DFT results

- NbSi2O6 (P-31m), +1.5% strain along [0001], no Poisson relaxation: PBEsol+DMFT largest long-lived d-shell local moment in the paramagnetic state 0.941 μB, largest instantaneous d-shell magnetic moment 1.474 μB
- Co2AgS4 (Fd-3m), at 7.5 GPa: PBEsol+DMFT largest long-lived d-shell local moment in the paramagnetic state 0.075 μB, largest instantaneous d-shell magnetic moment 1.304 μB, m*/m_band 1.108
- VTiNbS6 (Cm), -1.5% uniaxial strain along [010]: PBEsol+DMFT largest long-lived d-shell local moment in the paramagnetic state 0.721 μB, largest instantaneous d-shell magnetic moment 1.866 μB, m*/m_band 1.441
- Hf2Mn3Fe (R-3m), (10-10) plane strained biaxially by +1.5%: PBEsol+DMFT largest long-lived d-shell local moment in the paramagnetic state 0.875 μB, largest instantaneous d-shell magnetic moment 2.206 μB, m*/m_band 1.876